DFT results

optB88-vdW predicts that Ti2Sn2S5Se3 [P3m1] (at 2 GPa) (remark: doubtful: the gap is so narrow that the bands may be crossed or inverted) has a computed bandgap energy of 0.02 eV. HSE06 predicts that Ta3AgAu2Zn6 [Cmmm] has a computed bandgap energy of 0.00 eV. HSE06 gives Ba2TiRuO6 [P4/mmm] (P4/mmm ordering, 33% unlike pairs) a computed bandgap energy of 0.00 eV. r2SCAN+D4+SOC predicts that Cd2Hg2STe3 [P3m1] (under biaxial strain of +0.5% in the (0001) plane) has a computed bandgap energy of 0.00 eV. HSE06 predicts that ZnCdTe2 [P-4m2] (uniaxial strain ε = -1.5% along [110]) has a computed bandgap energy of 1.73 eV. PBEsol predicts that Cu3Au-type PtNi3 ([110], [001] shear strain component = +2.4%) has a computed bandgap energy of 0.00 eV. HSE06 predicts that InGaAl8As4P6 [Pm] has a computed bandgap energy of 2.09 eV. r2SCAN gives MoPd [Pmma] (biaxially strained by +4.5% in the (100) plane, cell otherwise fixed) a computed bandgap energy of 0.00 eV. ωB97X gives NiZnC4N4 [P4_2/mcm] (at 9 GPa) a computed bandgap energy of 9.88 eV. HSE06+D3 predicts that La4HF3Cl8 [Imm2] (at 1 GPa) has a computed bandgap energy of 5.50 eV. HSE06 gives Y5ScNi2Zn4 [C2/m] a computed bandgap energy of 0.00 eV. HSE06 gives LuScH4F2 [I4/mmm] a computed bandgap energy of 3.86 eV. HSE06+D3(BJ) predicts that HfZrMoS6 [P-31m] has a computed bandgap energy of 0.00 eV. r2SCAN predicts that InScGe2O7 [C2] (on the lattice of YScGe2O7) has a computed bandgap energy of 3.35 eV. LDA gives alpha-NbO2 [I41/a] a computed bandgap energy of 0.33 eV. When it is measured, the band gap is 0.88 eV. GW (G₀W₀@LDA) predicts that CHP5O3 [Cc] has a computed bandgap energy of 1.87 eV. rev-vdW-DF2 predicts that Zr2Sn2S5Se3 [P3m1] has a computed bandgap energy of 0.49 eV. PBEsol predicts that HfMo5 [Cmmm] (constrained to the VMo5 lattice) has a computed bandgap energy of 0.00 eV. PBEsol+SOC predicts that ScNi4Li [F-43m] (constrained to the ScNi4Cu lattice) has a computed bandgap energy of 0.00 eV. WC gives Ni3B2 [Immm] a computed bandgap energy of 0.00 eV. r2SCAN+D3(BJ) gives PdHF6 [C2/m] (under biaxial strain of +1.5% in the (001) plane) a computed bandgap energy of 0.00 eV. r2SCAN gives Sc4Pt2AuNi [R-3m] (at 8 GPa) a computed bandgap energy of 0.00 eV. HSE06 predicts that YAg2Ga2 [I4/mmm] (at 2.5 GPa) has a computed bandgap energy of 0.00 eV. HSE06 predicts that GdAlH6 [R-3m] has a computed bandgap energy of 2.75 eV.